GAM run on Cu2ZnSnSeTe3 (Cm), (010) surface, 12.7 Å film finished: ionization potential = 4.60 eV
PBEsol run on Tl4InI5 (Immm), (010) face, 13.7 Å thick film finished: ionization potential = 4.89 eV
r²SCAN run on RbScGeBr6 (P312), (11-20) face, 3.5 Å thick film finished: ionization potential = 6.43 eV
PBEsol run on GaAl3PSb3 (R3m), (11-20) face, 4.2 Å thick film finished: ionization potential = 5.30 eV
r²SCAN run on CdHg2Se2Te (Cmc21), (100) face, 6.6 Å thick film finished: ionization potential = 5.77 eV
PBEsol run on Na2TiTeO6 (R-3), (11-20) surface, 8.1 Å film finished: ionization potential = 6.72 eV
SOGGA run on Ga4NP2Sb (P3m1), (11-20) surface, 3.8 Å film finished: ionization potential = 5.42 eV
LDA run on TiGeTe4, nanosheet finished: ionization potential = 4.86 eV